Simulation summary

Crystal, Space group, System, Theory, Remark, Result, measured
Ruddlesden-Popper Sr2TiO4, I4/mmm, at 4 GPa, DFT (PBE), -, lattice parameter a 3.885 Å; length of lattice vector c 12.56 Å; density ρ 5.030 g/cm³; average nearest-neighbor distance 2.104 Å; mean distance between the titanium site and the 6 closest atoms 1.960 Å, "Sr2TiO4 (I4/mmm) at ambient pressure: density 4.7 g/cm³; Sr2TiO4 (K2MgF4 type, I4/mmm) at ambient pressure: a = 3.884, c = 12.6 Å"
Sn4Pb, "I-4m2, no. 119", -, DFT-LDA, doubtful: it includes the strain energy of another functional's geometry, ΔHf 0.1 eV per atom, -
Ge5Si3, R3m, +1.5% uniaxial strain along [0001], DFT-LDA, -, "harmonic mean of the directional hole effective masses 0.102 m0; strain energy Es 2.373 meV/atom; σ (uniaxial, tension positive) 2.323 GPa", -
wurtzite AlN, "P6_3mc, no. 186", -0.8% biaxial strain in the (10-10) plane, DFT (PBE), -, length of lattice vector c 4.984 Å; density ρ 3.225 g/cm³; average nearest-neighbor distance 1.897 Å; minimum first-shell distance around N 1.897 Å; longest N–neighbour distance in the first coordination sphere 1.907 Å; strain along the (10-10) plane normal 0.489 %, "unstrained AlN (P63mc): density 3.2 g/cm³ (theoretical density); unstrained AlN (wurtzite, P63mc): a = 3.11, c = 4.98 Å (300 K)"